LaCu₂ [P6/mmm], structure optimized with r2SCAN
functional: HSE06 + Boltzmann transport with a constant mean free path
remark: the same calculation in r2SCAN missed its lab check; the mean Hall coefficient's sign depends on the scattering that is assumed
ordinary RH at 295 K (H ∥ a, low-field limit, negative if electron-like): 0.203 ×10⁻¹⁰ m³/C
ordinary weak-field Hall coefficient at 295 K with the field along the c axis (negative for electron-like carriers): -0.212 ×10⁻¹⁰ m³/C
orientation-averaged normal Hall coefficient at 295 K (low field, negative for n-type conduction): 0.065 ×10⁻¹⁰ m³/C

Lu3Pd2Ga9 [Immm], r2SCAN structure, axes a < b < c
functional: HSE06 + Boltzmann transport with a constant relaxation time
remark: the same calculation in r2SCAN missed its lab check on Hall coefficients for a constant mean free path; a component's sign depends on the scattering that is assumed
ordinary RH at 295 K (H ∥ a, low-field limit, negative if electron-like): 7.69 ×10⁻¹⁰ m³/C
initial slope dρ_H/dB of the ordinary Hall resistivity for B ∥ b at 295 K (negative if electron-like): 6.08 ×10⁻¹⁰ m³/C
ordinary weak-field Hall coefficient at 295 K with the field along the c axis (negative for electron-like carriers): 1.30 ×10⁻¹⁰ m³/C
orientation-averaged normal Hall coefficient at 295 K (low field, negative for n-type conduction): 5.02 ×10⁻¹⁰ m³/C

NiAs-type PtSb, structure optimized with r2SCAN
functional: HSE06 + Boltzmann transport with a constant mean free path
remark: the same calculation in r2SCAN missed its lab check
ordinary RH at 295 K (H ∥ a, low-field limit, negative if electron-like): -0.854 ×10⁻¹⁰ m³/C
ordinary weak-field Hall coefficient at 295 K with the field along the c axis (negative for electron-like carriers): -2.22 ×10⁻¹⁰ m³/C
orientation-averaged normal Hall coefficient at 295 K (low field, negative for n-type conduction): -1.31 ×10⁻¹⁰ m³/C

CaIr₂Ge₂ [I4/mmm], structure optimized with r2SCAN
functional: r2SCAN + SOC + Boltzmann transport with a constant relaxation time
remark: the same calculation in r2SCAN missed its lab check on Hall coefficients for a constant mean free path
ordinary RH at 295 K (H ∥ a, low-field limit, negative if electron-like): 3.91 ×10⁻¹⁰ m³/C
ordinary weak-field Hall coefficient at 295 K with the field along the c axis (negative for electron-like carriers): -0.993 ×10⁻¹⁰ m³/C
orientation-averaged normal Hall coefficient at 295 K (low field, negative for n-type conduction): 2.27 ×10⁻¹⁰ m³/C

ScNi2In [Fm-3m]
functional: RPBE + Boltzmann transport with electron-phonon scattering
remark: the same calculation in r2SCAN missed its lab check on Hall coefficients for a constant mean free path
weak-field ordinary Hall coefficient at 295 K: 0.687 ×10⁻¹⁰ m³/C
Hall mobility limited by electron-phonon scattering at T = 295 K: 4.5 cm2/V·s

hcp Zn [P63/mmc]
functional: RPBE + Boltzmann transport with electron-phonon scattering
remark: the same calculation in r2SCAN missed its lab check on Hall coefficients for a constant mean free path
ordinary RH at 295 K (H ∥ a, low-field limit, negative if electron-like): -0.040 ×10⁻¹⁰ m³/C
ordinary weak-field Hall coefficient at 295 K with the field along the c axis (negative for electron-like carriers): 1.31 ×10⁻¹⁰ m³/C
orientation-averaged normal Hall coefficient at 295 K (low field, negative for n-type conduction): 0.409 ×10⁻¹⁰ m³/C
295 K Hall mobility calculated from directional means (phonon scattering only): 5.1 cm2/V·s

LaIn₃ [Pm3̄m], structure optimized with r2SCAN
functional: r2SCAN + SOC + Boltzmann transport with a constant mean free path
remark: the same calculation in r2SCAN missed its lab check; the mean Hall coefficient's sign depends on the scattering that is assumed
weak-field ordinary Hall coefficient at 295 K: 0.657 ×10⁻¹⁰ m³/C

Re₃P₄ [C2/m], r²SCAN geometry, b < c < a setting
functional: HSE06 + Boltzmann transport with a constant relaxation time
remark: the same calculation in r2SCAN missed its lab check on Hall coefficients for a constant mean free path; the mean Hall coefficient's sign depends on the scattering that is assumed; so anisotropic that a polycrystal's value can lie far from the mean
orientation-averaged normal Hall coefficient at 295 K (low field, negative for n-type conduction): 0.961 ×10⁻¹⁰ m³/C